Task: estimate the AM05 result for In<sub>3</sub>As<sub>2</sub>Sb (space group P-3m1).
Answer: DOS near E<sub>F</sub> (about ±0.2 eV) 0.479 states/eV per atom

Q: What does DFT-LDA give for Y<sub>2</sub>FeMoCSi<sub>2</sub> (space group Cm)?
A: The DOS near E<sub>F</sub> (about ±0.2 eV) is 0.656 states/eV per atom.

Q: What does vdW-DF3-opt2 give for Zr4TiC2Se (space group P-6m2)?
A: The DOS near E<sub>F</sub> (about ±0.2 eV) is 0.450 states/eV per atom.

Task: estimate the hybrid DFT (HSE06) result for IrFeZn<sub>6</sub> (space group Pmm2) (remark: not the ground state).
Answer: DOS near E<sub>F</sub> (about ±0.2 eV) 0.273 states/eV per atom, spin polarisation near the Fermi level -17.05 % and largest atomic spin magnetic moment 2.980 μ_B